First-principles data

Q: What does r2SCAN+rVV10 give for the band of the skeletal bend at B bonded to two Cl and Si (mixed with the skeletal bend at Si bonded to B and three Si; motion of the slab's own bonds; one mode per cell) at the reacting site after the step Si-H* + BCl3 → Si-BCl2* + HCl on Si(100)-(2×1), with one H on each dimer atom (1.2 nm² cell) (remark: the product may have lower forms; less sure, as it couples to atoms that were held)?
A: The contrib. of named motion to band is 47 %.

Q: What does r2SCAN+rVV10 give for the band of the Si-N stretch of N bonded to two C and two Si (mixed with the N-C stretch of CH2 bonded to C and N; one mode per cell) at the reacting site after the step Hf(NEtMe)4 → Hf(NEtMe)3* + NEtMe* on bare α-quartz SiO2(0001), closed by siloxane bridges (1.4 nm² cell) (remark: the product may have lower forms; less sure, as it couples to atoms that were held)?
A: The contrib. of named motion to band is 18 %.